Simulation summary

compound  space group  system  theory  remark  result
LaTaN$_2$O  P2$_1$/m  (010)-oriented surface, film thickness 3.9 Å  HSE06 hybrid DFT  -  ionization potential (IP) 4.77 eV
Zr$_6$AlN  R$\bar{3}$  (11$\bar{2}$0)-oriented surface, film thickness 4.2 Å  N12  doubtful: it includes the strain energy of another functional's geometry  surface energy γ 1.94 J/m^2
MgPd$_6$Ag$_5$  C2/m  neutral vacant silver site (VAg) (site 1 of 3), calculated in a cell of 36 atoms  HSEsol  -  electronic density of states near the Fermi level (within about 0.4 eV) 0.294 states/eV per atom
Ga$_3$AlTeSe$_3$  P3m1  tellurium-site antimony (SbTe) (next to 3 Al), 1 of 6 replaced  r²SCAN+D3(BJ)  -  lattice constant a 3.819 Å; cell parameter along the c axis 32.88 Å; mean dopant–neighbour distance over the 3 closest atoms 2.640 Å; volume change per atom -0.545 %
CdPtRh$_2$O$_6$  Cmmm  oxygen-site nitrogen (NO) (2-fold site), 1 of 24 replaced  WC  doubtful: it includes the strain energy of another functional's geometry  substitution energy E$_{sub}$ 2.48 eV
Ag$_7$Al  P$\bar{1}$  -  HSE06 hybrid DFT  -  electronic density of states near the Fermi level (within about 0.4 eV) 0.236 states/eV per atom
rutile IrO$_2$  -  iridium-site selenium (SeIr), 6.25% Se substitution  r2SCAN meta-GGA  -  lattice constant a 4.497 Å; cell parameter along the c axis 3.165 Å; mean dopant–neighbour distance over the 6 closest atoms 2.018 Å; volume change per atom 0.534 %
Be7FeCu8  I4/mmm  close pair  r2SCAN meta-GGA  -  shortest Fe–Fe distance 2.388 Å
Hf$_2$Ta$_2$Se$_7$Te  Pm  -  rev-vdW-DF2  -  electronic density of states near the Fermi level (within about 0.4 eV) 0.384 states/eV per atom
Hf$_5$Ti$_2$C$_7$  P$\bar{1}$  carbon-site oxygen (OC) (site 2 of 4), 1 of 14 replaced  HISS  -  electronic density of states near the Fermi level (within about 0.4 eV) 0.104 states/eV per atom
V2WMoS8  P3m1  neutral V interstitial, 36-atom cell, from the pure elements  r2SCAN meta-GGA  doubtful: it includes the strain energy of another functional's geometry  ΔE$_f$ -0.96 eV
Hf$_5$FeSb$_2$  C2/c  -  DFT-LDA  -  electronic density of states near the Fermi level (within about 0.4 eV) 1.001 states/eV per atom